Q: What does rev-vdW-DF2 give for a Pb-on-Li substitution in H6 Li2 O6 Pt1 (P3̄) (1 of 6 replaced) (remark: doubtful: the moment doesn't fit the electron count, so bands are partly filled on this k-mesh)?
A: The computed width of the largest electronic gap close to EF is 1.542 eV and the computed energy separation between the highest filled and lowest empty states is 0.000 eV.

Q: What does HSE06 give for a neutral vacancy on the La sublattice in Ag1 Ba1 La1 S3 (P2₁/m) (24 atoms per supercell, pure elements as reference) (remark: doubtful: it includes the strain energy of another functional's geometry)?
A: The E_f is 9.46 eV.

Q: What does r2SCAN give for a (1 0 0)-oriented Ag1 N2 Na1 O4 surface (Fdd2) (9.6 Å slab)?
A: The ionization potential is 5.79 eV.

Q: What does r2SCAN give for Al4 Pt11 Sn1 (Pm) (two widely spaced dopants)?
A: The minimum Sn–Sn separation is 4.932 angstrom.

Task: estimate the PBEsol result for the (100) surface of PdAu (Pmma) (4.7 Å film).
Answer: computed Eg 0.00 eV

Task: estimate the r²SCAN+D3(BJ)-ATM result for an ultrathin sheet of Cl6 Cu2 Sn1.
Answer: computed width of the largest electronic gap close to EF 2.809 eV and computed energy separation between the highest filled and lowest empty states 1.007 eV

Task: estimate the PBEsol+DMFT result for a neutral vacancy on the Co sublattice (next to 6 Co and 6 Ru) in Co5 Ru3 (Cmm2) (32-atom simulation cell).
Answer: maximum long-time d-shell magnetic moment in the paramagnetic phase 0.716 μB and maximum equal-time d-shell moment 1.632 μB

Q: What does PBEsol give for a (112̄0)-oriented N1 Np2 Sb1 surface (R3̄m) (5.0 Å slab)?
A: The computed Eg is 0.00 eV.

Q: What does r2SCAN give for a (1 0 0)-oriented O5 Pb1 Ti2 surface (Pmmn) (9.3 Å slab)?
A: The ionization potential is 5.70 eV.

Task: estimate the r2SCAN result for Li substituting for Cu (4-fold site) in Y2Cu3GaGe4 (C222) (1 in 9).
Answer: N(E) within ~0.4 eV of EF 0.196 states/eV per atom

Task: estimate the r²SCAN+D3(BJ) result for a N-on-S substitution (site 4 of 7) in Nb1 S7 Te1 W3 (P3m1) (1 of 21 replaced).
Answer: substitution energy E_sub 1.85 eV

Task: estimate the EAM (force field) result for a (0 0 1) slab of vanadium (V) (Fd3̄m) (8.0 Å slab).
Answer: γ_surf 2.40 J/m^2
Experimentally, V (bcc, Im-3m) has a mean surface energy of 2.5 J/m².

Q: What does r²SCAN+SOC give for a (0 0 1)-oriented clinopyroxene CaZnGe₂O₆ surface (10.5 Å slab)?
A: The electron affinity χ is 3.32 eV.

Task: estimate the DSH result for a Sr-on-Ba substitution in Ba2 La1 Nb1 O6 (C2/m) (1 of 6 replaced).
Answer: computed width of the largest electronic gap close to EF 5.819 eV and computed energy separation between the highest filled and lowest empty states 5.819 eV

Q: What does r2SCAN give for BaCaMgMoO6 (F-43m)?
A: The V/N is 12.5 Å3/atom.

Task: estimate the r²SCAN+SOC result for a (0 1 0)-oriented Au1 Bi4 Pd1 surface (P2₁/c) (13.6 Å slab) (remark: doubtful: it includes the strain energy of another functional's geometry).
Answer: γ_surf 0.38 J/m^2